Relaxed structures from a DFT study of these cases:
- tricarbonyl(cycloheptatriene)molybdenum adsorbed on a full inhibitor layer of 3-hexyne (bound by hexyne → C6H9* + ½ H2; 2.8 per nm²) on bare TiN(100)
- the reaction Mo(cht)(CO)3 → Mo(cht)(CO)2* + CO* (Mo(cht)(CO)3 = tricarbonyl(cycloheptatriene)molybdenum) at a full inhibitor layer of 3-hexyne (bound by hexyne → C6H9* + ½ H2; 2.8 per nm²) on bare TiN(100)
- the reaction Mo(cht)(CO)3 → C10H7MoO3* + H* (by C-H scission, on the surface's metal atoms; Mo(cht)(CO)3 = tricarbonyl(cycloheptatriene)molybdenum) at a full inhibitor layer of 3-hexyne (bound by hexyne → C6H9* + ½ H2; 2.8 per nm²) on bare TiN(100)
- tricarbonyl(cycloheptatriene)molybdenum adsorbed on a full inhibitor layer of 3-hexyne (bound by hexyne → C6H9* + ½ H2; 2.8 per nm²), less one molecule per cell, on bare TiN(100)
- the reaction Mo(cht)(CO)3 → C10H7MoO3* + H* (by C-H scission, on the surface's metal atoms; Mo(cht)(CO)3 = tricarbonyl(cycloheptatriene)molybdenum) at a full inhibitor layer of 3-hexyne (bound by hexyne → C6H9* + ½ H2; 2.8 per nm²), less one molecule per cell, on bare TiN(100)

They can include metastable forms and reference structures, such as a clean host or a free molecule. Learned potentials proposed many of the starting structures, and made any amorphous part.

A slab (C40H53MoN80O3Ti80), relaxed in r2SCAN+rVV10 with the first 80 atoms held:
257
Lattice="13.3585 0 0 0 13.3585 0 0 0 30" pbc="T T F"
N 0 0 6
N 6.679 0 6
Ti 4.676 0.668 6
Ti 11.355 0.668 6
N 2.672 1.336 6
N 9.351 1.336 6
Ti 0.668 2.004 6
Ti 7.347 2.004 6
N 5.343 2.672 6
N 12.023 2.672 6
Ti 3.34 3.34 6
Ti 10.019 3.34 6
N 1.336 4.008 6
N 8.015 4.008 6
Ti 6.011 4.676 6
Ti 12.691 4.676 6
N 4.008 5.343 6
N 10.687 5.343 6
Ti 2.004 6.011 6
Ti 8.683 6.011 6
N 0 6.679 6
N 6.679 6.679 6
Ti 4.676 7.347 6
Ti 11.355 7.347 6
N 2.672 8.015 6
N 9.351 8.015 6
Ti 0.668 8.683 6
Ti 7.347 8.683 6
N 5.343 9.351 6
N 12.023 9.351 6
Ti 3.34 10.019 6
Ti 10.019 10.019 6
N 1.336 10.687 6
N 8.015 10.687 6
Ti 6.011 11.355 6
Ti 12.691 11.355 6
N 4.008 12.023 6
N 10.687 12.023 6
Ti 2.004 12.691 6
Ti 8.683 12.691 6
Ti 0 0 8.112
Ti 6.679 0 8.112
N 4.676 0.668 8.112
N 11.355 0.668 8.112
Ti 2.672 1.336 8.112
Ti 9.351 1.336 8.112
N 0.668 2.004 8.112
N 7.347 2.004 8.112
Ti 5.343 2.672 8.112
Ti 12.023 2.672 8.112
N 3.34 3.34 8.112
N 10.019 3.34 8.112
Ti 1.336 4.008 8.112
Ti 8.015 4.008 8.112
N 6.011 4.676 8.112
N 12.691 4.676 8.112
Ti 4.008 5.343 8.112
Ti 10.687 5.343 8.112
N 2.004 6.011 8.112
N 8.683 6.011 8.112
Ti 0 6.679 8.112
Ti 6.679 6.679 8.112
N 4.676 7.347 8.112
N 11.355 7.347 8.112
Ti 2.672 8.015 8.112
Ti 9.351 8.015 8.112
N 0.668 8.683 8.112
N 7.347 8.683 8.112
Ti 5.343 9.351 8.112
Ti 12.023 9.351 8.112
N 3.34 10.019 8.112
N 10.019 10.019 8.112
Ti 1.336 10.687 8.112
Ti 8.015 10.687 8.112
N 6.011 11.355 8.112
N 12.691 11.355 8.112
Ti 4.008 12.023 8.112
Ti 10.687 12.023 8.112
N 2.004 12.691 8.112
N 8.683 12.691 8.112
Ti 4.703 0.658 10.217
Ti 11.335 0.693 10.245
N 2.674 1.334 10.233
Ti 0.648 2.01 10.215
Ti 7.37 1.984 10.225
N 5.351 2.676 10.236
Ti 10.045 3.334 10.239
Ti 3.346 3.36 10.215
N 1.333 4.019 10.236
N 8.017 4.009 10.242
Ti 5.991 4.708 10.218
Ti 12.659 4.669 10.22
N 4.004 5.353 10.246
Ti 2.034 6.033 10.242
N 0.006 6.683 10.244
Ti 11.359 7.354 10.242
Ti 0.659 8.719 10.225
Ti 7.318 8.676 10.245
N 12.015 9.348 10.227
Ti 3.347 9.994 10.244
Ti 10.018 10.01 10.238
N 1.345 10.69 10.249
Ti 6.03 11.346 10.243
Ti 12.7 11.326 10.227
N 4.011 12.016 10.244
N 10.685 12.025 10.249
Ti 1.995 12.664 10.219
Ti 8.658 12.693 10.235
N 6.678 13.355 10.246
N 13.349 13.354 10.242
N 9.353 1.332 10.256
N 12.026 2.669 10.252
N 10.683 5.346 10.261
Ti 8.696 6.016 10.251
N 6.683 6.679 10.261
Ti 4.683 7.354 10.256
N 2.667 8.018 10.259
N 9.345 8.014 10.251
N 5.34 9.353 10.259
N 8.019 10.677 10.251
Ti 0.003 0.002 12.228
Ti 2.675 1.337 12.208
Ti 5.343 2.671 12.22
Ti 1.339 4.009 12.219
Ti 8.02 4.019 12.225
Ti 13.352 6.684 12.243
Ti 4.011 12.024 12.235
Ti 10.688 12.027 12.237
N 0.693 1.998 12.329
N 7.338 2.034 12.308
N 9.998 3.322 12.331
N 6.022 4.65 12.298
N 12.717 4.696 12.298
N 1.997 6.006 12.348
Ti 9.357 8 12.26
N 0.638 8.687 12.274
N 7.353 8.656 12.315
N 3.363 10.027 12.318
N 10.022 10.019 12.324
Ti 8 10.679 12.346
N 6.005 11.38 12.321
N 8.691 12.669 12.329
Ti 6.673 0.009 12.393
N 4.661 0.679 12.352
N 11.362 0.662 12.383
Ti 9.326 1.325 12.384
Ti 12.042 2.675 12.372
N 3.332 3.324 12.352
Ti 3.996 5.331 12.386
Ti 10.709 5.314 12.414
N 8.686 6 12.385
Ti 6.642 6.659 12.389
N 11.354 7.335 12.373
N 4.662 7.373 12.362
Ti 2.655 8.034 12.365
Ti 12.021 9.366 12.415
Ti 1.338 10.709 12.408
N 12.691 11.373 12.368
N 2.008 12.709 12.358
Ti 5.341 9.363 12.481
H 11.997 9.367 14.174
C 4.069 5.208 14.641
H 1.025 6.193 14.623
C 1.602 10.665 14.638
C 6.63 0.205 14.652
C 12.485 2.836 14.683
C 10.796 4.848 14.734
H 13.334 7.655 14.691
C 2.074 8.092 14.734
H 8.742 8.247 14.68
C 5.634 9.59 14.704
C 7.79 0.678 14.821
C 9.094 1.096 14.789
C 11.653 3.76 14.804
H 9.756 4.529 14.785
C 5.164 5.814 14.82
C 6.419 6.349 14.804
C 1.873 9.435 14.797
H 10.119 9.385 14.807
C 6.832 10.043 14.774
C 8.146 10.316 14.797
H 10.134 12.543 14.825
H 2.149 4.301 14.923
H 7.536 4.492 14.912
H 13.114 0.847 15.048
H 9.267 2.151 15.016
H 6.498 7.415 15.026
H 3.063 7.704 14.968
H 8.455 11.334 15.024
H 4.565 0.359 15.066
H 1.025 2.025 15.088
C 0.903 7.193 15.051
C 9.096 9.187 15.135
H 1.871 12.721 15.079
H 11.139 0.579 15.226
H 3.943 2.561 15.236
H 8.498 5.965 15.173
H 10.767 6.979 15.213
C 10.147 0.152 15.345
C 13.341 1.864 15.392
C 7.537 5.495 15.364
H 5.262 12.152 15.402
C 3.06 4.521 15.497
C 5.449 13.229 15.496
C 11.098 6.033 15.647
C 1.438 11.83 15.552
H 0.363 12.042 15.634
H 12.168 6.111 15.824
H 3.896 9.779 15.923
H 4.624 8.205 15.954
C 4.861 9.274 15.962
H 11.568 10.936 16.046
C 3.624 3.215 16.053
H 0.775 7.049 16.131
H 9.114 8.993 16.212
H 2.747 5.174 16.32
H 12.028 8.695 16.265
H 7.446 5.348 16.446
H 9.979 13.29 16.406
H 10.607 5.921 16.62
H 2.88 2.681 16.651
H 4.496 3.412 16.678
C 13.221 1.935 16.912
H 3.125 11.538 16.879
C 2.04 11.638 16.941
C 5.608 0.257 16.963
C 12.006 10.649 16.996
H 5.803 1.327 17.057
C 12.282 9.3 17.128
H 12.189 1.765 17.225
H 0.158 2.924 17.269
H 6.523 9.05 17.342
C 5.588 9.61 17.258
H 5.84 10.671 17.309
H 0.502 1.188 17.389
H 1.645 10.737 17.415
H 6.446 13.081 17.41
H 4.705 0.021 17.532
H 1.817 12.489 17.589
H 11.785 12.67 17.668
C 12.165 11.702 17.967
H 4.968 9.364 18.123
O 8.316 11.477 18.128
H 12.804 7.514 18.187
C 12.784 8.593 18.28
O 9.004 7.454 18.504
C 9.267 10.906 18.451
C 9.721 8.345 18.684
Mo 10.881 9.904 18.948
C 12.633 11.6 19.277
C 13.127 9.113 19.527
H 12.596 12.516 19.857
C 13.11 10.461 19.972
H 0.054 8.383 20.275
C 10.191 9.924 20.819
H 13.351 10.614 21.016
O 9.771 9.924 21.889

A slab (C40H53MoN80O3Ti80, net moment 1 μB), relaxed in r2SCAN+rVV10 with the first 80 atoms held:
257
Lattice="13.3585 0 0 0 13.3585 0 0 0 30" pbc="T T F"
N 0 0 6
N 6.679 0 6
Ti 4.676 0.668 6
Ti 11.355 0.668 6
N 2.672 1.336 6
N 9.351 1.336 6
Ti 0.668 2.004 6
Ti 7.347 2.004 6
N 5.343 2.672 6
N 12.023 2.672 6
Ti 3.34 3.34 6
Ti 10.019 3.34 6
N 1.336 4.008 6
N 8.015 4.008 6
Ti 6.011 4.676 6
Ti 12.691 4.676 6
N 4.008 5.343 6
N 10.687 5.343 6
Ti 2.004 6.011 6
Ti 8.683 6.011 6
N 0 6.679 6
N 6.679 6.679 6
Ti 4.676 7.347 6
Ti 11.355 7.347 6
N 2.672 8.015 6
N 9.351 8.015 6
Ti 0.668 8.683 6
Ti 7.347 8.683 6
N 5.343 9.351 6
N 12.023 9.351 6
Ti 3.34 10.019 6
Ti 10.019 10.019 6
N 1.336 10.687 6
N 8.015 10.687 6
Ti 6.011 11.355 6
Ti 12.691 11.355 6
N 4.008 12.023 6
N 10.687 12.023 6
Ti 2.004 12.691 6
Ti 8.683 12.691 6
Ti 0 0 8.112
Ti 6.679 0 8.112
N 4.676 0.668 8.112
N 11.355 0.668 8.112
Ti 2.672 1.336 8.112
Ti 9.351 1.336 8.112
N 0.668 2.004 8.112
N 7.347 2.004 8.112
Ti 5.343 2.672 8.112
Ti 12.023 2.672 8.112
N 3.34 3.34 8.112
N 10.019 3.34 8.112
Ti 1.336 4.008 8.112
Ti 8.015 4.008 8.112
N 6.011 4.676 8.112
N 12.691 4.676 8.112
Ti 4.008 5.343 8.112
Ti 10.687 5.343 8.112
N 2.004 6.011 8.112
N 8.683 6.011 8.112
Ti 0 6.679 8.112
Ti 6.679 6.679 8.112
N 4.676 7.347 8.112
N 11.355 7.347 8.112
Ti 2.672 8.015 8.112
Ti 9.351 8.015 8.112
N 0.668 8.683 8.112
N 7.347 8.683 8.112
Ti 5.343 9.351 8.112
Ti 12.023 9.351 8.112
N 3.34 10.019 8.112
N 10.019 10.019 8.112
Ti 1.336 10.687 8.112
Ti 8.015 10.687 8.112
N 6.011 11.355 8.112
N 12.691 11.355 8.112
Ti 4.008 12.023 8.112
Ti 10.687 12.023 8.112
N 2.004 12.691 8.112
N 8.683 12.691 8.112
Ti 4.703 0.658 10.218
Ti 11.335 0.693 10.245
N 2.674 1.334 10.233
Ti 0.648 2.01 10.214
Ti 7.371 1.984 10.225
N 5.352 2.676 10.236
Ti 10.044 3.333 10.238
Ti 3.346 3.36 10.215
N 1.333 4.019 10.237
N 8.017 4.009 10.242
Ti 5.991 4.708 10.218
Ti 12.66 4.668 10.221
N 4.004 5.353 10.247
Ti 2.034 6.033 10.242
N 0.006 6.683 10.244
Ti 11.359 7.355 10.243
Ti 0.659 8.719 10.224
Ti 7.319 8.676 10.245
N 12.016 9.349 10.227
Ti 3.347 9.994 10.243
Ti 10.017 10.01 10.239
N 1.346 10.69 10.248
Ti 6.03 11.346 10.243
Ti 12.7 11.326 10.226
N 4.012 12.016 10.244
N 10.685 12.026 10.249
Ti 1.995 12.665 10.219
Ti 8.658 12.693 10.235
N 6.678 13.355 10.245
N 13.349 13.354 10.242
N 9.353 1.332 10.255
N 12.027 2.669 10.252
N 10.683 5.346 10.261
Ti 8.696 6.016 10.251
N 6.683 6.679 10.261
Ti 4.683 7.355 10.255
N 2.667 8.018 10.259
N 9.345 8.014 10.251
N 5.341 9.353 10.259
N 8.02 10.677 10.251
Ti 0.003 0.001 12.228
Ti 2.675 1.337 12.208
Ti 5.344 2.672 12.221
Ti 1.339 4.009 12.22
Ti 8.019 4.019 12.225
Ti 13.352 6.685 12.244
Ti 4.012 12.024 12.235
Ti 10.688 12.027 12.238
N 0.693 1.997 12.328
N 7.338 2.034 12.308
N 9.998 3.322 12.332
N 6.023 4.65 12.298
N 12.716 4.697 12.298
N 1.997 6.006 12.349
Ti 9.358 8 12.26
N 0.638 8.688 12.273
N 7.352 8.656 12.314
N 3.364 10.027 12.318
N 10.022 10.019 12.325
Ti 8 10.678 12.348
N 6.006 11.38 12.321
N 8.691 12.668 12.329
Ti 6.673 0.009 12.392
N 4.661 0.679 12.352
N 11.363 0.662 12.383
Ti 9.327 1.325 12.385
Ti 12.044 2.675 12.376
N 3.333 3.324 12.352
Ti 3.996 5.331 12.387
Ti 10.708 5.311 12.409
N 8.685 6 12.385
Ti 6.642 6.659 12.389
N 11.354 7.336 12.372
N 4.661 7.373 12.361
Ti 2.655 8.034 12.366
Ti 12.021 9.367 12.416
Ti 1.338 10.709 12.406
N 12.691 11.373 12.368
N 2.009 12.709 12.356
Ti 5.34 9.364 12.48
H 12 9.366 14.174
C 4.07 5.207 14.641
H 1.025 6.198 14.629
C 1.607 10.671 14.638
C 6.63 0.208 14.654
C 12.481 2.844 14.673
C 10.796 4.856 14.746
H 13.333 7.659 14.691
C 2.074 8.098 14.732
H 8.752 8.245 14.669
C 5.634 9.593 14.702
C 7.791 0.678 14.82
C 9.095 1.094 14.787
C 11.651 3.771 14.807
H 9.755 4.543 14.801
C 5.163 5.816 14.818
C 6.416 6.355 14.801
C 1.873 9.441 14.795
H 10.123 9.388 14.814
C 6.834 10.041 14.771
C 8.147 10.312 14.794
H 10.127 12.537 14.829
H 2.144 4.311 14.925
H 7.538 4.5 14.92
H 9.27 2.15 15.013
H 6.491 7.42 15.024
H 3.063 7.711 14.965
H 8.456 11.331 15.018
H 4.564 0.361 15.06
H 13.108 0.856 15.06
H 1.015 2.037 15.11
C 0.903 7.2 15.053
C 9.098 9.184 15.132
H 1.875 12.73 15.067
H 11.142 0.572 15.211
H 3.926 2.561 15.247
H 8.495 5.977 15.172
H 10.848 7.005 15.157
C 10.149 0.15 15.342
C 13.327 1.876 15.402
C 7.536 5.506 15.365
H 5.263 12.157 15.409
C 3.056 4.529 15.499
C 1.443 11.842 15.545
C 5.448 13.235 15.496
C 11.11 6.058 15.633
H 0.368 12.053 15.628
H 12.173 6.09 15.862
H 3.897 9.785 15.922
H 4.624 8.211 15.955
C 4.862 9.279 15.962
C 3.613 3.222 16.061
H 0.775 7.062 16.134
H 11.59 10.942 16.053
H 9.108 8.983 16.208
H 2.746 5.186 16.32
H 12.035 8.694 16.296
H 7.445 5.366 16.448
H 9.988 13.296 16.405
H 10.568 5.999 16.583
H 2.867 2.696 16.662
H 4.487 3.416 16.683
C 13.188 1.957 16.919
H 3.132 11.554 16.871
C 2.048 11.657 16.934
C 5.603 0.273 16.961
H 5.796 1.344 17.048
C 12.018 10.658 17.008
H 12.153 1.783 17.219
C 12.286 9.306 17.155
H 0.113 2.951 17.272
H 6.525 9.057 17.341
C 5.589 9.617 17.257
H 5.842 10.678 17.307
H 0.467 1.218 17.411
H 1.651 10.762 17.416
H 6.44 13.101 17.414
H 4.698 0.041 17.528
H 1.829 12.514 17.576
H 11.802 12.683 17.67
C 12.18 11.715 17.975
H 4.97 9.372 18.123
O 8.311 11.505 18.062
H 12.798 7.531 18.232
C 12.788 8.611 18.312
C 9.257 10.933 18.401
O 8.983 7.484 18.511
C 9.701 8.376 18.686
Mo 10.854 9.939 18.926
C 12.641 11.621 19.286
C 13.128 9.14 19.556
H 12.597 12.54 19.86
C 13.151 10.494 19.984
H 0.048 8.413 20.31
C 10.177 10.024 20.799
H 0.049 10.657 21.022
O 9.776 10.077 21.874

A slab (C34H44MoN80O3Ti80), relaxed in r2SCAN+rVV10 with the first 80 atoms held:
242
Lattice="13.3585 0 0 0 13.3585 0 0 0 27.5" pbc="T T F"
N 0 0 6
N 6.679 0 6
Ti 4.676 0.668 6
Ti 11.355 0.668 6
N 2.672 1.336 6
N 9.351 1.336 6
Ti 0.668 2.004 6
Ti 7.347 2.004 6
N 5.343 2.672 6
N 12.023 2.672 6
Ti 3.34 3.34 6
Ti 10.019 3.34 6
N 1.336 4.008 6
N 8.015 4.008 6
Ti 6.011 4.676 6
Ti 12.691 4.676 6
N 4.008 5.343 6
N 10.687 5.343 6
Ti 2.004 6.011 6
Ti 8.683 6.011 6
N 0 6.679 6
N 6.679 6.679 6
Ti 4.676 7.347 6
Ti 11.355 7.347 6
N 2.672 8.015 6
N 9.351 8.015 6
Ti 0.668 8.683 6
Ti 7.347 8.683 6
N 5.343 9.351 6
N 12.023 9.351 6
Ti 3.34 10.019 6
Ti 10.019 10.019 6
N 1.336 10.687 6
N 8.015 10.687 6
Ti 6.011 11.355 6
Ti 12.691 11.355 6
N 4.008 12.023 6
N 10.687 12.023 6
Ti 2.004 12.691 6
Ti 8.683 12.691 6
Ti 0 0 8.112
Ti 6.679 0 8.112
N 4.676 0.668 8.112
N 11.355 0.668 8.112
Ti 2.672 1.336 8.112
Ti 9.351 1.336 8.112
N 0.668 2.004 8.112
N 7.347 2.004 8.112
Ti 5.343 2.672 8.112
Ti 12.023 2.672 8.112
N 3.34 3.34 8.112
N 10.019 3.34 8.112
Ti 1.336 4.008 8.112
Ti 8.015 4.008 8.112
N 6.011 4.676 8.112
N 12.691 4.676 8.112
Ti 4.008 5.343 8.112
Ti 10.687 5.343 8.112
N 2.004 6.011 8.112
N 8.683 6.011 8.112
Ti 0 6.679 8.112
Ti 6.679 6.679 8.112
N 4.676 7.347 8.112
N 11.355 7.347 8.112
Ti 2.672 8.015 8.112
Ti 9.351 8.015 8.112
N 0.668 8.683 8.112
N 7.347 8.683 8.112
Ti 5.343 9.351 8.112
Ti 12.023 9.351 8.112
N 3.34 10.019 8.112
N 10.019 10.019 8.112
Ti 1.336 10.687 8.112
Ti 8.015 10.687 8.112
N 6.011 11.355 8.112
N 12.691 11.355 8.112
Ti 4.008 12.023 8.112
Ti 10.687 12.023 8.112
N 2.004 12.691 8.112
N 8.683 12.691 8.112
N 6.679 -0.001 10.244
N 13.35 -0.001 10.238
Ti 4.702 0.657 10.217
Ti 11.336 0.693 10.243
N 2.675 1.338 10.231
Ti 0.648 2.009 10.215
Ti 7.368 1.986 10.224
N 5.352 2.675 10.237
N 12.026 2.67 10.25
Ti 10.044 3.338 10.239
Ti 3.348 3.354 10.217
N 1.334 4.015 10.238
N 8.017 4.009 10.243
Ti 5.99 4.708 10.222
Ti 12.66 4.67 10.216
N 4.006 5.349 10.242
Ti 2.04 6.022 10.236
Ti 8.695 6.013 10.246
N 0.006 6.678 10.238
Ti 11.35 7.342 10.236
Ti 0.663 8.695 10.223
Ti 7.311 8.679 10.25
N 12.015 9.348 10.238
Ti 3.367 9.992 10.244
Ti 10.006 10.015 10.242
N 1.345 10.686 10.238
Ti 12.683 11.344 10.223
Ti 6.032 11.354 10.241
N 4.012 12.017 10.243
N 10.679 12.027 10.245
Ti 2.003 12.688 10.21
Ti 8.66 12.693 10.236
N 9.353 1.334 10.256
N 10.682 5.343 10.255
N 6.684 6.679 10.262
Ti 4.683 7.35 10.253
N 2.673 8.018 10.257
N 9.34 8.015 10.252
N 5.342 9.354 10.26
N 8.016 10.679 10.254
Ti 2.67 1.335 12.211
Ti 5.345 2.669 12.223
Ti 1.34 4.012 12.221
Ti 8.02 4.02 12.226
Ti 13.354 6.688 12.219
Ti 9.354 7.998 12.248
Ti 1.338 10.696 12.227
Ti 4.004 12.031 12.235
Ti 10.689 12.03 12.236
Ti 0.007 13.355 12.225
N 4.66 0.673 12.346
N 0.691 1.997 12.331
N 7.342 2.035 12.304
N 10.001 3.326 12.344
N 6.023 4.649 12.311
N 12.72 4.694 12.291
N 4.668 7.37 12.346
Ti 2.668 8.009 12.326
N 0.662 8.688 12.329
N 7.354 8.659 12.335
Ti 12.016 9.365 12.295
N 6.003 11.388 12.309
N 8.689 12.673 12.329
Ti 6.675 0.017 12.393
N 11.364 0.661 12.376
Ti 9.33 1.328 12.37
Ti 12.043 2.667 12.36
N 3.335 3.323 12.36
Ti 4 5.32 12.384
Ti 10.712 5.309 12.411
N 1.989 6.002 12.355
N 8.688 6.001 12.382
Ti 6.638 6.666 12.388
N 11.356 7.338 12.363
N 3.326 10.037 12.382
N 10.02 10.015 12.353
Ti 8.005 10.677 12.351
N 12.696 11.371 12.361
N 2.004 12.698 12.363
Ti 5.328 9.371 12.459
O 12.102 9.41 14.472
C 6.665 0.285 14.645
C 4.043 5.307 14.63
O 2.366 7.959 14.569
C 12.481 2.791 14.701
C 10.958 4.936 14.715
C 5.571 9.672 14.672
C 7.845 0.707 14.835
C 9.155 1.08 14.814
H 4.374 1.821 14.78
C 11.722 3.774 14.801
C 5.159 5.869 14.829
C 6.41 6.409 14.822
C 6.765 10.125 14.778
C 8.062 10.449 14.844
H 10.123 12.49 14.836
H 8.861 8.439 14.867
H 13.198 0.806 14.991
H 9.372 2.136 14.992
H 7.585 4.592 14.997
H 9.915 4.752 14.976
H 1.972 5.276 15.038
H 6.465 7.49 14.974
H 8.314 11.499 14.975
H 11.205 0.499 15.105
H 1.044 2.046 15.089
H 12.573 6.342 15.123
H 10.074 9.712 15.1
H 4.791 12.702 15.057
H 8.503 6.093 15.201
H 10.964 7.051 15.212
C 10.212 0.114 15.318
H 2.79 3.751 15.292
C 9.055 9.418 15.328
C 0.009 1.821 15.376
C 2.893 4.835 15.442
C 7.552 5.608 15.413
C 11.538 6.149 15.432
C 12.831 9.413 15.398
C 5.461 0.084 15.51
C 1.781 8.458 15.458
O 1.77 12.048 15.559
C 4.695 1.388 15.734
H 3.797 10.083 15.773
H 4.372 8.447 15.923
C 4.707 9.488 15.891
C 1.416 11.051 16.037
H 5.321 2.129 16.237
H 3.8 1.214 16.337
H 8.972 9.264 16.411
H 10.135 13.292 16.397
H 7.464 5.496 16.5
H 11.552 6.011 16.52
H 5.759 13.03 16.48
Mo 0.745 9.385 16.811
C 13.238 1.817 16.897
C 3.002 5.149 16.93
H 3.068 6.229 17.079
H 12.223 1.552 17.197
C 5.409 9.849 17.196
H 5.812 10.862 17.154
H 0.574 1.097 17.337
H 0.101 2.807 17.299
H 3.899 4.693 17.356
H 6.246 9.171 17.382
H 2.132 4.775 17.476
H 13.355 6.417 17.804
H 11.576 8.015 17.769
H 4.731 9.793 18.05
C 12.511 8.308 18.237
C 0.167 7.371 18.288
C 12.583 9.677 18.637
H 11.66 10.242 18.575
H 3.259 8.534 18.701
C 2.198 8.692 18.846
C 1.746 9.994 18.928
C 0.386 10.433 18.929
H 2.488 10.788 18.898
H 1.962 6.598 19.133
H 0.23 11.496 19.066
C 1.355 7.498 19.203
H 1.018 7.579 20.244
